Calculated properties

According to HISS, O-vacancy defect near the interface of an amorphous HfO2 film on amorphous In3GaZn2O8 (d = 2.5 Å from interface 1 into a-In3GaZn2O8, first shell 3 In / 1 Zn) (remark: one site in one model; a metastable level in HSE06; the glass itself may hold the carrier; a lower structure may be missing; the same calculation in HSE06 missed its lab check) has a transition level above valence band of amorphous In3GaZn2O8 (+2/+1) of 2.96 eV.

At the HSE06 level, interstitial hydrogen near the interface between amorphous Al2O3 and the underlying amorphous In3GaZn2O8 (5.3 Å inside a-In3GaZn2O8 from interface 1, coordinated by 1 O (q = +1) or by 1 In and 1 Zn (q = -1)) (remark: one site in one model; one charge is only metastable; this method missed its lab check) shows a transition level above valence band of amorphous In3GaZn2O8 (+1/-1) of 3.51 eV, a transition level below conduction band of amorphous In3GaZn2O8 (+1/-1) of -1.25 eV, a transition level above valence band of amorphous Al2O3 (+1/-1) of 3.37 eV and a transition level below conduction band of amorphous Al2O3 (+1/-1) of 2.06 eV.